Computed values

Q: What does r2SCAN molecular dynamics give for one impact of a neutral 25 eV Ar atom on α-quartz SiO2(0001) with 9.7 geminal silanol groups/nm², dosed with 5.6 HCl/nm² (incident along the normal, on a line that passes 1.41 Å from Cl 2.6 Å above the top and 1.92 Å from H 2.7 Å above the top, slab at 0 K, at the moment of the greatest force on the projectile) (remark: the total energy wasn't well conserved; one trajectory, not a mean)?
A: The projectile KE is 17.08 eV.

Q: What does r2SCAN with a full core hole give for an O atom (neighbours Ga at 1.88 Å (which has 4 O), Ga at 1.90 Å (4 O), Ga at 1.93 Å (4 O); 3.81 Å from the defect) at an O vacancy (charge +2; the missing O was bonded to 3 Ga; nearest metals Ga at 1.7 Å, Ga at 2.1 Å, Ga at 2.2 Å, Ga at 2.5 Å and Ga at 3.3 Å) in amorphous In-Ga oxide (In:Ga = 1:5) (1 eV broadening, energy scale calibrated to ZnO's measured peak) (remark: such values missed their lab check; a learned potential made the glass)?
A: The O K-edge XANES onset energy at σ = 0.25 Mb is 532.90 eV, the E_centroid (O K-edge XAS, 528–548 eV) is 538.55 eV, the E_peak (O K-edge XAS, peak 1 of 2) is 534.6 eV and the O K-edge photoabsorption peak location (no. 2 of 2) is 537.0 eV.

Q: What does GGA-PBEsol give for grain boundary diffusion of Bi along the Σ5 (310)[001] symmetric tilt grain boundary in fcc Rh (remark: the same calculation in r2SCAN missed its lab check; may depend on the cell's width)?
A: The activation energy for migration of the Bi interstitial or interstitialcy along [001] is 1.46 eV and the activation energy for migration of the Bi interstitial or interstitialcy along [1-30] is 1.49 eV.

Q: What does HSE06 hybrid DFT give for a substitutional rhodium impurity at the hafnium site in HfZrO4 (Pc) (polar orthorhombic phase, Hf and Zr in alternate (001) planes, charge 0, spin 1/2, about C1 symmetry, nucleus: Zr with 7 O at 2.06 to 2.29 Å, 3.62 Å from the atom with the most spin) (remark: not checked against measurements)?
A: The ⁹¹Zr nuclear quadrupole coupling constant (NQCC) is 16.3 MHz and the EFG asymmetry parameter η is 0.76.

Q: What does ωB97M-V/SMD//B3LYP-D4 give for the third transition state in the aqueous cleavage of the Si-O bond of Si(NH2)(OH)2-OSiH3 (a cluster model of silicon oxynitride) by H2F3⁻ (3 further explicit waters, etchant at 1 mol/L, associative path; at this point: H transfer)?
A: The Wiberg bond order between the central Si and the leaving O is 0.42, the IAO-derived charge of the silicon center is 1.89 e and the net atomic charge of the leaving O from IAO population analysis is -0.91 e.

Task: estimate the GGA-PBEsol result for the band of the antisymmetric deformation of CH3 bonded to N (the higher in wavenumber of 2 such; 2 modes per cell) at the reacting site after the step SiMe3(NMe2) → SiMe3* + NMe2* on bare (10-10) surface of GaN (computational cell 1.0 nm² in area) (remark: the product may have lower forms).
Answer: intensity-weighted average harmonic wavenumber 1428 cm^-1

Task: estimate the DD-r2SCAN result for F on O's site next to Lu on Hf's site in monoclinic HfO2 (P21/c) (in its lowest form at each charge) (remark: not checked against measurements).
Answer: relaxation volume for q = +1, EF at the VBM 4.2 Å^3 and ΔV_rel (q = +1, EF = EC) 5.5 Å^3

Task: estimate the harmonic transition-state theory on RPBE//rev-vdW-DF2 result for the reaction Ir(C2H4)2(Cp)* → Ir(C2H4)2* + (Cp)* on Ir(111) precovered with 1.9 (Cp) per nm² (slab area 1.61 × 10⁻¹⁴ cm² per cell) (remark: the layer has a lower arrangement that the search missed; the path may rise further; only an estimate, as no saddle converged; may be too fast, as any rise to the separated fragments isn't counted; the reactant is unbound in this method, so this means little).
Answer: log10 of the forward rate constant in s⁻¹ at 200 °C -4.6, log10 of the forward rate constant in s⁻¹ at 300 °C -1.6 and log10 of the forward rate constant in s⁻¹ at 400 °C 0.5

Q: What does r2SCAN meta-GGA give for Ga_i migration in hexagonal NbB2 (P6/mmm)?
A: The QTAIM (Bader) net atomic charge of Ga at the saddle point is 0.17 e, the m_Ga at the TS is 0 Bohr magnetons, the transition-state relaxation volume is 22.6 Å^3, the closest Ga-B contact in the saddle-point configuration is 1.94 Å and the closest Ga-Nb contact in the saddle-point configuration is 2.21 Å.

Task: estimate the PBEsol on HSE06 geometries result for the scandium–beryllium complex (Sc_Si–Be_Si) in 4H-SiC (P63mc) (4H polytype, charge -2, spin 1/2, on the hexagonal site of Si and the quasi-cubic site of Si, about Cs symmetry, nucleus: C with 3 Si at 1.87 to 1.88 Å, 1 Be at 1.92 Å and 1 Sc at 2.79 Å, 3.2 Å from the atom with the most spin).
Answer: ¹³C isotropic hyperfine parameter a_iso 5.67 MHz, axial component b of the carbon-13 hyperfine tensor (A∥ = a + 2b) 4.01 MHz and Voronoi spin population of the atom 0.040 electrons

Task: estimate the r2SCAN-D4//ωB97X-D3(BJ) result for the reactant complex of the gas-phase oxidative addition MoHCp(CO)2 + SiH2Cl2 → MoH2(SiHCl2)Cp(CO)2 (spin-zero state) (remark: not checked against measurements).
Answer: enthalpy relative to the separated reactants at 298 K -74.7 kJ/mol

Task: estimate the LAK on r2SCAN geometries result for an O atom (neighbours Ga at 1.88 Å (which has 4 O), In at 2.22 Å (5 O), In at 2.26 Å (5 O); 3.93 Å from the defect) at an O vacancy holding one H (charge +1; as H on metal; the missing O was bonded to 4 In; nearest metals In at 2.0 Å, In at 2.3 Å, In at 2.4 Å, In at 2.5 Å and In at 3.3 Å) in amorphous In-Ga oxide (In:Ga = 2:1) (remark: such values missed their lab check; a learned potential made the glass; includes a lasting rearrangement of the glass).
Answer: ¹⁷O quadrupolar coupling constant C_Q 4.53 MHz and EFG asymmetry parameter η 0.53